DFT results

## corundum-type In2O3 [R-3c], +4.5% shear strain between [1-100] and [0001]
r2SCAN+D3(BJ) results
remark: doubtful
hole mass (harmonic mean over directions): 1.588 m_e

## ordered Si0.25Ge0.75O2 [Immm]
DFT (PBEsol) results
hole mass (harmonic mean over directions): 1.243 m_e

## Rb2HgF4 [I4/mmm]
LAK results
hole mass (harmonic mean over directions): 0.875 m_e

## Cd2HgF6 [C2/m]
DFT-LDA results
remark: doubtful
hole mass (harmonic mean over directions): 5.138 m_e

## SnC [P6_3mc], ε_biax = +3% in the (0001) plane, all other strains zero
DFT-LDA results
hole mass (harmonic mean over directions): 0.169 m_e

## Ge2SiN4 [Cc]
GLLB-SC results
remark: doubtful
hole mass (harmonic mean over directions): 1.464 m_e

## MoSeS [P-3m1], +1.6% (0001) biaxial strain
r2SCAN+D3(BJ) results
hole mass (harmonic mean over directions): 0.760 m_e
energy relative to the unstrained cell: 7.314 meV/atom
mean in-plane stress, positive in tension: 3.904 GPa

## ordered Sn0.25Ge0.25Si0.5O2 [C2], +1.6% axial strain along [100] at fixed cross-section
r2SCAN+rVV10 results
hole mass (harmonic mean over directions): 3.006 m_e
energy relative to the unstrained cell: 0.032 meV/atom
uniaxial stress, positive in tension: 0.522 GPa

## ZnPbSn2O6 [Cm]
PW91 results
remark: doubtful
hole mass (harmonic mean over directions): 1.868 m_e

## PF5 [P6_3/mmc]
optB88-vdW results
remark: doubtful
hole mass (harmonic mean over directions): 6.957 m_e

## Cu2GeO2 [C2/c]
DFT (PBEsol) results
remark: doubtful
hole mass (harmonic mean over directions): 1.324 m_e

## ordered Zn2Ge0.5Si0.5O4 [I-4], +2% [110] uniaxial strain
r2SCAN meta-GGA results
remark: doubtful
hole mass (harmonic mean over directions): 2.731 m_e